Compound  System  Functional  Remark  Result
cyclic CCHCHCHCHCH adsorbed on the Rh(100) surface  -  rev-vdW-DF2  -  net QTAIM charge on the adsorbate -0.25 e; change in work function due to adsorption of one adsorbate per 1.16 nm² -0.76 eV; top harmonic vibrational frequency of the adsorbed species 3068 1/cm
CH$_{3}$CHOH on Cl-precovered Ir(111) (7.8 Cl/nm²)  supercell area of 1.03 nm²  rev-vdW-DF2  the search may have missed a lower arrangement of the layer  net QTAIM charge on the adsorbate 0.02 e; work function change upon adsorption, ΔΦ -0.30 eV; top harmonic vibrational frequency of the adsorbed species 3063 1/cm